the reaction Ru(EtCp)(dmpd)* + H* → Ru(EtCp)* + Hdmpd* on Ru(0001) precovered with 5.0 H per nm² (1.59 nm² cell, Hdmpd: 2,4-dimethyl-1,3-pentadiene, dmpd: 2,4-dimethylpentadienyl) was studied in r²SCAN+rVV10//rev-vdW-DF2 (remark: the same calculation in rev-vdW-DF2 missed its lab check on clean surfaces' barriers; the barrier may be too high, as the path starts above the reactants' lowest state; the search may have missed a lower arrangement of the layer; the barrier may be too low, as DFT didn't follow the whole path; DFT didn't follow the whole path), where its activation barrier from the separately adsorbed reactants equals 1.29 eV. Within rev-vdW-DF2, the reaction CH* + O* → OH* + C* on Mo(111) (remark: this method missed its lab check) is found to have an activation barrier from the separately adsorbed reactants of 0.87 eV.